| Crystal | Space group | Case | Method | Remark | Result | observed |
|---|---|---|---|---|---|---|
| BaIrO2 | Cmcm | +2% biaxial strain in the (010) plane, other dimensions held | DFT-PBEsol | - | density of states N(E) averaged over approximately EF ± 0.2 eV 0.407 states/eV per atom; mean biaxial stress (tension positive) 3.691 GPa | - |
| GaO6RhSr | P312 | - | PET-OMat-S (machine-learned potential) | - | VRH shear modulus G 32.33 GPa; isotropic Young's modulus in the Voigt–Reuss–Hill (VRH) scheme 85.67 GPa; second-order elastic constant C11 167.2 GPa; second-order elastic constant C12 92.39 GPa; second-order elastic constant C13 46.21 GPa; second-order elastic constant C33 89.93 GPa | - |
| MnSi (manganese monosilicide) | P2_13 | on the lattice of WSi | TM | - | net spin moment 1.04 μB per atom | unstrained MnSi (phase not stated): saturation moment per atom 0.2 μB (spontaneous moment) |
| Al2FePt | P4/mmm | - | HSE12s | - | second-order elastic constant C13 125.1 GPa; second-order elastic constant C33 393.8 GPa; second-order elastic constant C44 128.8 GPa; νH 0.285; aggregate compressional wave velocity VP 5.834 km/s; isotropic aggregate VS 3.198 km/s | - |
| CCuS2Ta2 | P3m1 | - | LAK | - | formation enthalpy -0.81 eV/atom | - |
| Co3Ge2S2 | R-3m | - | DFT-PBEsol | - | net spin moment 0.06 μB per atom | - |
| Co2Fe3 | P-3m1 | -4.5% biaxial strain in the (0001) plane | DFT-PBEsol | - | a-axis lattice constant 3.683 Å; lattice parameter c 4.964 Å; density ρ 8.127 g/cm3; average nearest-neighbor distance 2.300 Å; distance from iron to the closest atom in its first coordination shell 2.272 Å; maximum first-shell bond length around iron 2.775 Å | - |
| C4H7BrINS2 | Cc | at 3 GPa | r2SCAN+D3(BJ) | without LO-TO splitting | highest-frequency Γ mode without LO–TO splitting 3205 cm-1 | - |